Task: estimate the HSE06 result for Mg₂SnAs₂ (magnesium tin arsenide) (space group No. 164) (carriers: holes).
Answer: hole mass in HSE06, in the lightest direction 0.18 mₑ, hole mass in HSE06, in the heaviest direction 0.20 mₑ, assured density-of-states mass of the holes in HSE06 0.17 mₑ, complexity factor of the holes in HSE06 0.8, assured complexity factor of the holes in HSE06 0.8 and least vertical distance from the holes' band to the next, near its edge, in HSE06 1.41 eV

Q: What does HSE06 give for Au₃Cr₇O₁₂ (gold chromium oxide) (space group No. 193) (carriers: holes) (remark: without spin-orbit coupling)?
A: The hole mass in HSE06, in the lightest direction is 0.42 mₑ, the assured density-of-states mass of the holes in HSE06 is 4.67 mₑ, the complexity factor of the holes in HSE06 is 20.4, the assured complexity factor of the holes in HSE06 is 20.4 and the least vertical distance from the holes' band to the next, near its edge, in HSE06 is 0.00 eV.

Task: estimate the HSE06 result for AsMg₂NaS₄Y₂ (space group No. 12) (carriers: holes).
Answer: hole mass in HSE06, in the lightest direction 0.18 mₑ, hole mass in HSE06, in the heaviest direction 4.52 mₑ, assured density-of-states mass of the holes in HSE06 0.98 mₑ, complexity factor of the holes in HSE06 2.9, assured complexity factor of the holes in HSE06 2.9 and least vertical distance from the holes' band to the next, near its edge, in HSE06 0.67 eV

Q: What does HSE06 give for HfLuNb₃O₂₀W₃ (space group No. 35) (carriers: holes)?
A: The hole mass in HSE06, in the lightest direction is 0.21 mₑ, the assured density-of-states mass of the holes in HSE06 is 3.60 mₑ, the complexity factor of the holes in HSE06 is 33.1, the assured complexity factor of the holes in HSE06 is 14.4 and the least vertical distance from the holes' band to the next, near its edge, in HSE06 is 0.38 eV.